DFT results

ZrMn4Ni15 (P4/mmm); r2SCAN; Zr magnetic moment -0.10 μ_B
Sc<sub>3</sub>Ru<sub>3</sub>GeP<sub>2</sub> (No. 189); r2SCAN; n(Ge 4p) per atom summed over filled states 2.8; centre of gravity of the occupied Ge 4p states with respect to the Fermi energy -4.12 eV; n(P 3p) per atom summed over filled states 3.9; centre of gravity of the occupied P 3p states with respect to the Fermi energy -4.15 eV
K<sub>4</sub>UO<sub>5</sub> (No. 2); r2SCAN; mean Bader effective charge Q<sub>B</sub> of K 0.83 e; mean Bader effective charge Q<sub>B</sub> of U 2.89 e; mean Bader effective charge Q<sub>B</sub> of O -1.24 e
Tl<sub>2</sub>VIBr<sub>5</sub> (No. 44); r2SCAN+U+rVV10; distance to the convex hull 66 meV per atom; ρ 5.95 g/cm3; ΔH<sub>f</sub> (incl. SOC) -0.789 eV/atom
C12H2F8N2S4 (P21/c); r2SCAN+rVV10; E(VB) − E(VB−1) 0.00 eV
CaAg<sub>2</sub> (No. 191); r2SCAN; CIELAB lightness 89; color coordinate a* -2; CIE b* 0.00; colour coordinate C* (CIELAB) 2
Ca3YMg4 (P4/mmm); r2SCAN; reflectivity at 450 nm 52 %; reflectivity at 550 nm 53 %; reflectivity at 633 nm 58 %; reflectivity at 650 nm 58 %
CaCuMg<sub>14</sub>O<sub>16</sub> (No. 47); r2SCAN; energy separation to the next valence band of the same spin 0.65 eV
CrIrPd<sub>2</sub> (No. 123); r2SCAN; average Bader volume of Cr 9.9 Å3; average Bader volume of Ir 17.7 Å3; average Bader volume of Pd 15.0 Å3
Cs<sub>2</sub>PbIBrCl<sub>2</sub> (No. 107); r2SCAN shifted to the HSE06 gap+SOC; refractive index at 589 nm (E ⊥ c) 2.06; RI at 589 nm (along c) 2.08
Ce<sub>2</sub>Co<sub>15</sub>Ga<sub>2</sub> (No. 166); r2SCAN; n(Ga 4s) per atom summed over filled states 1.3; centre of gravity of the occupied Ga 4s states with respect to the Fermi energy -7.44 eV; n(Ga 4p) per atom summed over filled states 2.6; centre of gravity of the occupied Ga 4p states with respect to the Fermi energy -4.37 eV
VW<sub>5</sub>Mo<sub>4</sub> (No. 123); r2SCAN; shortest V–W bond length 2.69 Å; shortest W–Mo bond length 2.72 Å
BaMo3As3 (P63/m); r2SCAN; V/N 23 Å3/atom
WC-type NbN; r2SCAN; α<sub>s</sub> (opaque sample) 57 %; fraction of daylight transmitted by a 10-nm-thick film 28 %; spectral extent of optical hyperbolicity 0.00 eV; mean imaginary part of the interband dielectric function from 800 to 2500 nm 7.3
Y<sub>2</sub>Pt<sub>9</sub>Al (No. 65); r2SCAN; incompressibility 195 GPa
ZnPdPt2O6 (Cmmm); r2SCAN+SOC; spin-orbit-induced spin splitting in the valence band 0.00 meV; linear-in-k valence-band spin-splitting parameter 0.00 eV Å; spin-splitting energy ΔE (CB) 0.00 meV; conduction-band spin-splitting coefficient α 0.00 eV Å
NiRhPt<sub>2</sub> (No. 65); r2SCAN; Ni-3d N(E<sub>F</sub>) per eV per Ni atom 0.88; Rh-4d N(E<sub>F</sub>) per eV per Rh atom 1.16; Pt-5d N(E<sub>F</sub>) per eV per Pt atom 0.70
Sc<sub>8</sub>Te<sub>4</sub>Se<sub>3</sub>S (No. 166); HSE06; calculated VBM–CBM gap 0.0 eV
NbSiO<sub>4</sub> (No. 141); r2SCAN; mean Bader effective charge Q<sub>B</sub> of Nb 2.59 e; mean Bader effective charge Q<sub>B</sub> of Si 3.32 e; mean Bader effective charge Q<sub>B</sub> of O -1.48 e
Ca3Fe3SbSi2O14 (P321); r2SCAN+U; n(Si 3p) per atom summed over filled states 0.9; Si 3p-band center vs. VBM (occupied states) -3.71 eV; n(O 2p) per atom summed over filled states 5.2; O 2p-band center vs. VBM (occupied states) -2.25 eV
AgAu6Sb (Fmmm); r2SCAN; mean Bader effective charge Q<sub>B</sub> of Ag 0.25 e; mean Bader effective charge Q<sub>B</sub> of Au -0.14 e; mean Bader effective charge Q<sub>B</sub> of Sb 0.58 e
Y<sub>2</sub>MgNi<sub>2</sub> (No. 65); r2SCAN; average Bader volume of Y 17.8 Å3; average Bader volume of Mg 20.7 Å3; average Bader volume of Ni 24.0 Å3
Na<sub>3</sub>Tl<sub>3</sub>CaBr<sub>8</sub> (No. 166); r2SCAN+rVV10; formation energy -1.5 eV/atom
Ba5SrAu4 (C2/m); r2SCAN; mean Bader effective charge Q<sub>B</sub> of Ba 0.92 e; mean Bader effective charge Q<sub>B</sub> of Sr 1.39 e; mean Bader effective charge Q<sub>B</sub> of Au -1.50 e